Task: estimate the MACE-MPA-0 (machine-learned potential) result for Y2SbO2 in I4/mmm, #139.
Answer: elastic constant C44 21.24 GPa, Poisson's ratio (Hill average) 0.346, longitudinal speed of sound in a polycrystal 4.852 km/s, transverse speed of sound in a polycrystal 2.354 km/s and elastic Debye temperature 290.7 K

Task: estimate the PET-OMat-S (machine-learned potential) result for Pb5SSe3Te in R3m.
Answer: elastic constant C44 34.63 GPa, Poisson's ratio (Hill average) 0.281, longitudinal speed of sound in a polycrystal 3.047 km/s, transverse speed of sound in a polycrystal 1.682 km/s and elastic Debye temperature 178.7 K

Q: What does MACE-MPA-0 (machine-learned potential) give for BaLaNb2O6 in P4/mmm, #123?
A: The elastic constant C44 is 33.89 GPa, the Poisson's ratio (Hill average) is 0.358, the longitudinal speed of sound in a polycrystal is 6.240 km/s, the transverse speed of sound in a polycrystal is 2.934 km/s and the elastic Debye temperature is 409.1 K.

Q: What does PET-OMat-S (machine-learned potential) give for PtNiCuAl3 in P4mm, #99?
A: The elastic constant C44 is 89.22 GPa and the Poisson's ratio (Hill average) is 0.371.

Q: What does MACE-MPA-0 (machine-learned potential) give for MgBiO3 in R-3, #148?
A: The elastic constant C44 is 57.52 GPa, the Poisson's ratio (Hill average) is 0.293, the longitudinal speed of sound in a polycrystal is 5.563 km/s, the transverse speed of sound in a polycrystal is 3.012 km/s and the elastic Debye temperature is 415.9 K.

Task: estimate the DFT (PBEsol) result for NaAlS2 in I-4m2, #119.
Answer: elastic constant C44 -0.90 GPa

Task: estimate the PET-OMAD-S (machine-learned potential) result for Zr2Si in I4/mcm, #140.
Answer: elastic constant C44 90.04 GPa, Poisson's ratio (Hill average) 0.235, longitudinal speed of sound in a polycrystal 5.834 km/s, transverse speed of sound in a polycrystal 3.434 km/s and elastic Debye temperature 425.8 K

Q: What does PET-MAD-S 1.6 (machine-learned potential) give for V2CN in P3m1?
A: The elastic constant C44 is 171.8 GPa, the Poisson's ratio (Hill average) is 0.274, the longitudinal speed of sound in a polycrystal is 8.650 km/s, the transverse speed of sound in a polycrystal is 4.829 km/s and the elastic Debye temperature is 775.8 K.

Task: estimate the PET-OMAD-S (machine-learned potential) result for HfNbC in R3m, #160.
Answer: elastic constant C44 9.77 GPa, Poisson's ratio (Hill average) 0.422, longitudinal speed of sound in a polycrystal 4.271 km/s, transverse speed of sound in a polycrystal 1.573 km/s and elastic Debye temperature 215.9 K

Task: estimate the PET-OMAD-S (machine-learned potential) result for ordered NaBa0.5Sr0.5As in P-4m2, #115.
Answer: elastic constant C44 7.72 GPa, Poisson's ratio (Hill average) 0.322, longitudinal speed of sound in a polycrystal 3.449 km/s, transverse speed of sound in a polycrystal 1.767 km/s and elastic Debye temperature 185.2 K

Task: estimate the MACE-MPA-0 (machine-learned potential) result for LiMn2GaO4 in I-42m, #121 (remark: not the ground state).
Answer: elastic constant C44 57.58 GPa, Poisson's ratio (Hill average) 0.330, longitudinal speed of sound in a polycrystal 5.949 km/s, transverse speed of sound in a polycrystal 2.999 km/s and elastic Debye temperature 426.8 K

Task: estimate the PET-OMAD-S (machine-learned potential) result for MgLi2SnSe4 in I-4, #82.
Answer: elastic constant C44 18.03 GPa, highest zone-centre vibration of the computed cell 348.4 cm⁻¹, Poisson's ratio (Hill average) 0.330, longitudinal speed of sound in a polycrystal 3.501 km/s, transverse speed of sound in a polycrystal 1.764 km/s and elastic Debye temperature 200.3 K

Task: estimate the PET-MAD-S 1.6 (machine-learned potential) result for GaAl2B2As5 in R3m, #160.
Answer: elastic constant C44 51.25 GPa, Poisson's ratio (Hill average) 0.226, Vickers hardness (empirical estimate) 8.653 GPa, longitudinal speed of sound in a polycrystal 5.983 km/s, transverse speed of sound in a polycrystal 3.559 km/s and elastic Debye temperature 439.0 K

Q: What does hybrid DFT (HSE06) give for L12 TiNi3?
A: The elastic constant C44 is 125.7 GPa, the Poisson's ratio (Hill average) is 0.295, the longitudinal speed of sound in a polycrystal is 6.495 km/s, the transverse speed of sound in a polycrystal is 3.502 km/s and the elastic Debye temperature is 518.1 K.

Q: What does PET-OMAD-S (machine-learned potential) give for AgCuAl4 in P3m1?
A: The elastic constant C44 is 26.02 GPa, the Poisson's ratio (Hill average) is 0.356, the longitudinal speed of sound in a polycrystal is 5.057 km/s, the transverse speed of sound in a polycrystal is 2.391 km/s and the elastic Debye temperature is 322.2 K.

Task: estimate the PET-OMat-S (machine-learned potential) result for InGeSb2 in R-3m, #166.
Answer: elastic constant C44 26.18 GPa, Poisson's ratio (Hill average) 0.374, longitudinal speed of sound in a polycrystal 3.195 km/s, transverse speed of sound in a polycrystal 1.435 km/s and elastic Debye temperature 161.1 K

Q: What does MACE-MPA-0 (machine-learned potential) give for ordered Hg0.25Zn0.75O in P-4m2, #115?
A: The elastic constant C44 is 40.54 GPa, the Poisson's ratio (Hill average) is 0.378, the longitudinal speed of sound in a polycrystal is 4.724 km/s, the transverse speed of sound in a polycrystal is 2.092 km/s and the elastic Debye temperature is 293.4 K.

Q: What does SevenNet-0 (machine-learned potential) give for Hf3C2F in P-3m1, #164?
A: The elastic constant C44 is 90.10 GPa, the Poisson's ratio (Hill average) is 0.318, the longitudinal speed of sound in a polycrystal is 5.107 km/s, the transverse speed of sound in a polycrystal is 2.638 km/s and the elastic Debye temperature is 380.4 K.

Task: estimate the DFT (r2SCAN) result for Hf2MoPd in Fm-3m, #225.
Answer: elastic constant C44 69.13 GPa, Poisson's ratio (Hill average) 0.307, longitudinal speed of sound in a polycrystal 4.588 km/s, transverse speed of sound in a polycrystal 2.422 km/s and elastic Debye temperature 309.0 K

Q: What does PET-OMat-S (machine-learned potential) give for Hg4SSeTe2 in R3m?
A: The elastic constant C44 is 11.93 GPa, the Poisson's ratio (Hill average) is 0.335, the longitudinal speed of sound in a polycrystal is 2.716 km/s, the transverse speed of sound in a polycrystal is 1.354 km/s and the elastic Debye temperature is 141.3 K.

Task: estimate the PET-OMat-S (machine-learned potential) result for Ge3SeTe2 in P3m1, #156.
Answer: elastic constant C44 21.26 GPa, Poisson's ratio (Hill average) 0.259, longitudinal speed of sound in a polycrystal 3.042 km/s, transverse speed of sound in a polycrystal 1.736 km/s and elastic Debye temperature 191.9 K

Task: estimate the PET-MAD-S 1.6 (machine-learned potential) result for TaTiSi in I4/mmm, #139.
Answer: elastic constant C44 78.21 GPa, Poisson's ratio (Hill average) 0.277, longitudinal speed of sound in a polycrystal 5.330 km/s, transverse speed of sound in a polycrystal 2.960 km/s and elastic Debye temperature 393.4 K

Q: What does PET-OMAD-S (machine-learned potential) give for B2Al4Sb5As in P3m1, #156?
A: The elastic constant C44 is 29.30 GPa, the Poisson's ratio (Hill average) is 0.275, the Vickers hardness (empirical estimate) is 5.021 GPa, the longitudinal speed of sound in a polycrystal is 4.795 km/s, the transverse speed of sound in a polycrystal is 2.671 km/s and the elastic Debye temperature is 306.4 K.

Q: What does DFT (PBEsol) give for GaAl3As3Sb in P3m1?
A: The elastic constant C44 is 27.91 GPa, the Poisson's ratio (Hill average) is 0.271, the Vickers hardness (empirical estimate) is 5.315 GPa, the longitudinal speed of sound in a polycrystal is 5.136 km/s, the transverse speed of sound in a polycrystal is 2.879 km/s and the elastic Debye temperature is 329.3 K.

Q: What does MACE-MPA-0 (machine-learned potential) give for TiPtNiZn in I-4m2, #119?
A: The elastic constant C44 is 92.52 GPa and the Poisson's ratio (Hill average) is 0.347.

Q: What does PET-OMat-S (machine-learned potential) give for NaK2AgO2 in I4/mmm, #139?
A: The elastic constant C44 is 5.34 GPa, the Poisson's ratio (Hill average) is 0.320, the longitudinal speed of sound in a polycrystal is 3.893 km/s, the transverse speed of sound in a polycrystal is 2.004 km/s and the elastic Debye temperature is 237.8 K.

Task: estimate the PET-OMAD-S (machine-learned potential) result for ordered Mg0.5Zn0.5CN2 in R-3m, #166 (1/1 SL).
Answer: elastic constant C44 3.06 GPa and Poisson's ratio (Hill average) 0.400

Q: What does SevenNet-l3i5 (machine-learned potential) give for BaCaPtAl in R3m, #160?
A: The elastic constant C44 is 0.73 GPa, the Poisson's ratio (Hill average) is 0.286, the longitudinal speed of sound in a polycrystal is 1.704 km/s, the transverse speed of sound in a polycrystal is 0.932 km/s and the elastic Debye temperature is 94.93 K.

Task: estimate the DFT (LDA) result for Cu2P in Fm-3m, #225.
Answer: elastic constant C44 63.55 GPa, Poisson's ratio (Hill average) 0.344, longitudinal speed of sound in a polycrystal 5.710 km/s, transverse speed of sound in a polycrystal 2.782 km/s and elastic Debye temperature 396.8 K

Task: estimate the PET-OMat-S (machine-learned potential) result for Zr4SiC2S in P-6m2, #187.
Answer: elastic constant C44 110.8 GPa, Poisson's ratio (Hill average) 0.247, longitudinal speed of sound in a polycrystal 6.838 km/s, transverse speed of sound in a polycrystal 3.962 km/s and elastic Debye temperature 520.4 K

Task: estimate the MACE-MPA-0 (machine-learned potential) result for TaW4Mo in P-3m1, #164.
Answer: elastic constant C44 149.3 GPa, Poisson's ratio (Hill average) 0.327, longitudinal speed of sound in a polycrystal 5.486 km/s, transverse speed of sound in a polycrystal 2.784 km/s and elastic Debye temperature 366.1 K

Q: What does DFT (PBEsol) give for Sr2ZnAs2 in P3m1?
A: The elastic constant C44 is 5.58 GPa, the Poisson's ratio (Hill average) is 0.344, the longitudinal speed of sound in a polycrystal is 3.505 km/s, the transverse speed of sound in a polycrystal is 1.711 km/s and the elastic Debye temperature is 186.9 K.